DFT results

## Ag2MgGeS4 [I-4]
r2SCAN results
bulk modulus B0: 60 GPa

## CdAlSbSe [R3m]
r2SCAN results
bulk modulus B0: 53 GPa

## Sr4GeP4 [P-43n]
r2SCAN+rVV10 results
bulk modulus B0: 53 GPa

## Er₂NiSn₆ [Cmmm, #65]
r2SCAN results
bulk modulus B0: 71 GPa

## LaNaO₈S₂ [P1̄, #2]
r2SCAN+rVV10 results
bulk modulus B0: 73 GPa

## Zr8O2N3 [C2/m]
r2SCAN results
bulk modulus B0: 186 GPa

## Co3O2(BO3) [Pbam]
r2SCAN+U results
bulk modulus B0: 189 GPa

## Cl₆Hg₃S₂Zr [P2₁/c, #14]
r2SCAN+rVV10 results
bulk modulus B0: 26 GPa

## CuGaMg₂Te₄ [I4̄2m, #121]
r2SCAN+rVV10 results
bulk modulus B0: 46 GPa

## Hf₂N₄Zr [Pnma, #62]
r2SCAN results
bulk modulus B0: 196 GPa

## Sb₃Zr₂ [R3̄, #148]
r2SCAN results
bulk modulus B0: 43 GPa

## V8Sn [R-3]
PBEsol results
bulk modulus B0: 182 GPa

## Ac2MnO5 [Pnma]
r2SCAN results
bulk modulus B0: 125 GPa

## BS₂Tl [R3̄m, #166]
r2SCAN+rVV10 results
bulk modulus B0: 29 GPa

## Ba₈O₂₄Sb₄Zr₃ [I4/mmm, #139]
r2SCAN results
bulk modulus B0: 138 GPa

## Mg5Sn2 [P42/mnm]
r2SCAN+rVV10 results
bulk modulus B0: 43 GPa

## Se₃TeZn₄ [R3m, #160]
r2SCAN+rVV10 results
bulk modulus B0: 63 GPa

## AlSe [R3m]
r2SCAN+D4 results
bulk modulus B0: 29 GPa

## Bi2TeS2 [R-3m]
r2SCAN+rVV10 results
bulk modulus B0: 34 GPa

## Cu₂KNbSe₄ [Ama2, #40]
r2SCAN+rVV10 results
bulk modulus B0: 27 GPa

## BaGe₂In₂ [P3̄m1, #164]
r2SCAN+rVV10 results
bulk modulus B0: 49 GPa

## Bi₂Pt₃Se₂ [I2₁3, #199]
r2SCAN results
bulk modulus B0: 78 GPa

## CaFeO₆Si₂ [C2/c, #15]
r2SCAN+U+rVV10 results
bulk modulus B0: 124 GPa
experiment: bulk modulus = 119 GPa (hedenbergite, K' assumed 4, DAC powder XRD)

## BiO₇Sr₄ [P2₁, #4]
r2SCAN results
bulk modulus B0: 87 GPa

## InMoO₄ [Cmmm, #65]
r2SCAN+U results
bulk modulus B0: 209 GPa

## HfS₅Y₂ [Pnma, #62]
r2SCAN+rVV10 results
bulk modulus B0: 95 GPa

## AgCd₂InS₄ [Cm, #8]
r2SCAN results
bulk modulus B0: 57 GPa

## CPbTh₂ [P6₃/mmc, #194]
r2SCAN results
bulk modulus B0: 87 GPa

## MnSn₄Ti [P6₂22, #180]
r2SCAN results
bulk modulus B0: 67 GPa

## Mn3ZnC [Pm-3m]
r2SCAN results
bulk modulus B0: 121 GPa

## Pd₃Se₈Ta₂ [Pbam, #55]
r2SCAN+rVV10 results
bulk modulus B0: 35 GPa

## C₃TlZr₄ [P6₃/mmc, #194]
r2SCAN results
bulk modulus B0: 159 GPa